Computed values

crystal  symmetry  case  functional  remark  result
AgCdInS3  Cm  (010) surface, 8.1 Å film  DFT-LDA  doubtful: it includes the strain energy of another functional's geometry  surface energy 0.54 J m⁻²
Ti3Mo3Al2  No. 155  -  r2SCAN meta-GGA  -  lattice constant a 7.102 Å; unit-cell edge length c 8.624 Å; mass per unit volume 6.419 g/cm3; average nearest-neighbour interatomic distance 2.565 Å; shortest interatomic contact 2.506 Å
Fe3Si4(010) slab  No. 12  5.4 Å film  r2SCAN meta-GGA  doubtful  calculated electronic band gap 0.00 eV
HfWRuC  P-6m2  Re substituting for W, 1 in 8  HSE06 hybrid DFT  -  density of states within about 0.4 eV of the Fermi energy 0.410 states/eV per atom
Ti2TeSe6  No. 12  nanosheet, 3 layers  rVV10  -  energy of cleavage 0.42 J m⁻²
Mn4Co5Pd  P4/mmm  -  DFT (PBEsol)  -  V/N 11.3 Å^3/atom
Zr2MoB6  No. 191  -  r2SCAN meta-GGA  -  density of states within about 0.4 eV of the Fermi energy 0.330 states/eV per atom
Mo3S5Te  No. 8  -  r2SCAN+SOC  doubtful: it includes the strain energy of another functional's geometry  enthalpy of formation -0.85 eV atom⁻¹
MgYCu4  No. 216  -  HSE06 hybrid DFT  -  density of states within about 0.4 eV of the Fermi energy 0.336 states/eV per atom
Ba2ScP2  No. 15  neutral nitrogen interstitial defect, 30-atom cell  HSE03  -  density of states within about 0.4 eV of the Fermi energy 0.511 states/eV per atom
IrRhGa8Al2  I422  -  r2SCAN meta-GGA  -  density of states within about 0.4 eV of the Fermi energy 0.341 states/eV per atom; modulus of rigidity (Hill average) 32.91 GPa; VRH-averaged elastic modulus E 89.53 GPa; mixing enthalpy with respect to I4/mcm IrGa4Al and I4/mcm RhGa4Al -0.852 meV per atom; Poisson's ratio from the Hill-averaged bulk and shear moduli 0.360; polycrystalline longitudinal elastic wave velocity vl 4.450 km/s
WCo(11-20) slab  No. 166  5.4 Å film  HSE06 hybrid DFT  -  workfunction 4.22 eV
Y2ScInN4  No. 160  silicon at the indium position, 1 in 4  r2SCAN meta-GGA  doubtful: the result may have an error that comes from the set-up or the analysis  mean dopant–neighbour distance over the 6 closest atoms 2.192 Å
Mg4In3  No. 176  -  DFT-LDA  -  density of states within about 0.4 eV of the Fermi energy 0.408 states/eV per atom
HfTiNb4Ga6  No. 12  -  DFT (PBEsol)  -  enthalpy of formation -0.36 eV atom⁻¹
CaNi2F6  No. 12  -  DD-RSH-CAM  -  largest atomic spin magnetic moment 1.864 Bohr magnetons; median of the energy distribution of optical transitions 24.41 eV